Ta3NbNi2Si4 (space group Cm) by BLYP (remark: doubtful: it includes the strain energy of another functional's geometry) → excess enthalpy over a mechanical mixture of Immm Nb₂NiSi₂ and Immm Ta₂NiSi₂ -0.745 meV atom⁻¹